Within ωB97M-V//ωB97X-D3(BJ), gaseous ScCl2Br (name: bromodichloroscandium) is found to have a contribution of scandium 3d atomic orbitals to the molecular orbital holding the excess electron in the relaxed anion of 59 %, a contribution of scandium 4s atomic orbitals to the molecular orbital holding the excess electron in the relaxed anion of 23 %, an excess-electron MO fraction outside the free atoms' occupied AO shells (optimized anion) of 18 % and an RMS radius of the excess-electron orbital in the relaxed anion of 1.5 Å.

Within ωB97M-V//ωB97X-D3(BJ), gaseous ScHCl2 (name: dichlorohydridoscandium) is found to have a contribution of scandium 3d atomic orbitals to the molecular orbital holding the excess electron in the relaxed anion of 60 %, a contribution of scandium 4s atomic orbitals to the molecular orbital holding the excess electron in the relaxed anion of 23 %, an excess-electron MO fraction outside the free atoms' occupied AO shells (optimized anion) of 17 % and an RMS radius of the excess-electron orbital in the relaxed anion of 1.6 Å.

gaseous ScH(OMe)2 (name: hydridodimethoxoscandium) was studied in ωB97M-V//ωB97X-D3(BJ), where its contribution of scandium 3d atomic orbitals to the molecular orbital holding the excess electron in the relaxed anion equals 34 %, its contribution of scandium 4s atomic orbitals to the molecular orbital holding the excess electron in the relaxed anion equals 32 %, its excess-electron MO fraction outside the free atoms' occupied AO shells (optimized anion) equals 30 % and its RMS radius of the excess-electron orbital in the relaxed anion equals 2.4 Å.

Within ωB97M-V//ωB97X-D3(BJ), gaseous ScCl2(OiPr) (name: dichloro(isopropoxo)scandium) is found to have a contribution of scandium 3d atomic orbitals to the molecular orbital holding the excess electron in the relaxed anion of 56 %, a contribution of scandium 4s atomic orbitals to the molecular orbital holding the excess electron in the relaxed anion of 29 %, an excess-electron MO fraction outside the free atoms' occupied AO shells (optimized anion) of 15 % and an RMS radius of the excess-electron orbital in the relaxed anion of 1.7 Å.

gaseous ScH3 (name: scandium trihydride) was studied in ωB97M-V//ωB97X-D3(BJ), where its contribution of scandium 3d atomic orbitals to the molecular orbital holding the excess electron in the relaxed anion equals 64 %, its contribution of scandium 4s atomic orbitals to the molecular orbital holding the excess electron in the relaxed anion equals 19 %, its excess-electron MO fraction outside the free atoms' occupied AO shells (optimized anion) equals 17 % and its RMS radius of the excess-electron orbital in the relaxed anion equals 1.7 Å.